crystal & symmetry & case & theory & remark & strain normal to the (001) plane [%] \\
\hline
MgZn₂O₃ (magnesium zinc oxide) & I4̄m2 & +2.4% isotropic strain within the (001) plane & GGA-PBEsol & - & -3.946 \\
NaMnVF₆ (sodium manganese vanadium fluoride) & P4₂nm & -0.5% isotropic strain within the (001) plane & r²SCAN & - & 0.400 \\
ReMoO₆ (rhenium molybdenum oxide) & P4/mmm & -1% isotropic strain within the (001) plane & GGA-PBEsol & - & 0.169 \\
L10 NiFe & - & -2% isotropic strain within the (001) plane & GGA-PBEsol & - & 1.970 \\
Cs₂CrCl₄ (cesium chromium chloride) & I4/mmm & +1% isotropic strain within the (001) plane & GGA-PBEsol & - & -0.551 \\
NaReO₄ (sodium rhenium oxide) & I4₁/a & +3.6% isotropic strain within the (001) plane & GGA-PBEsol & - & -2.824 \\
TiV₄Si₃ (titanium vanadium silicide) & I4/mcm & -1.2% isotropic strain within the (001) plane & r²SCAN & - & 0.871 \\
Pt₂Ni₂GeSi₃ & P4mm & +1% isotropic strain within the (001) plane & GGA-PBE & - & -0.693 \\
CdTeMoO₆ & P4̄2₁m & -1.5% isotropic strain within the (001) plane & rev-vdW-DF2 & - & 1.109 \\
SnSi₁₁ (tin silicide) & P4̄m2 & +1% isotropic strain within the (001) plane & GGA-PBEsol & - & -0.823 \\
Cu2TlSe2O10 & C2/m & -1.5% biaxial strain in the (001) plane & GGA-PBEsol & doubtful & 1.657 \\
La₄Ni₃O₈ (lanthanum nickel oxide) & I4/mmm & -1% isotropic strain within the (001) plane & GGA-PBE & - & 0.615 \\
Na₂TaNbO₆ (sodium tantalum niobium oxide) & P4/mmm & -2% isotropic strain within the (001) plane & GGA-PBE & - & 0.707 \\
C11b Hf₂Cu & - & -0.8% isotropic strain within the (001) plane & r²SCAN & - & 0.883 \\
rutile GeO₂ & P4₂/mnm & -1% isotropic strain within the (001) plane & GGA-PBEsol & - & 0.656 \\
Sr₂TiNbO₆ (strontium titanium niobium oxide) & I4/m & +3% isotropic strain within the (001) plane & GGA-PBEsol & - & -1.637 \\
Cs₂SnBrI₅ & I4mm & +2.4% isotropic strain within the (001) plane & GGA-PBEsol & - & -2.680 \\
Fe2IrPd & P4/mmm & -1.6% biaxial strain in the (001) plane & GGA-PBE & - & 1.746 \\
CsInCl₄ (cesium indium chloride) & P4₂/nmc & -1.5% isotropic strain within the (001) plane & GGA-PBEsol & - & 0.595 \\
SrPbTi₂O₆ (strontium lead titanium oxide) & P4/mmm & +1.2% isotropic strain within the (001) plane & GGA-PBE & - & -0.848 \\
ZrNbN₂ (zirconium niobium nitride) & P4/mmm & -3% isotropic strain within the (001) plane & GGA-PBEsol & - & 1.210 \\
intermetallic ZnCu₂ & I4/mmm & +2% isotropic strain within the (001) plane & GGA-PBE & - & -3.744 \\
Hf₄CP₄ & I4/mmm & -3.6% isotropic strain within the (001) plane & GGA-PBEsol & - & 4.458 \\
Ba₄PbTi₅O₁₅ (barium lead titanium oxide) & P4/mmm & +2.25% isotropic strain within the (001) plane & GGA-PBE & - & -1.541 \\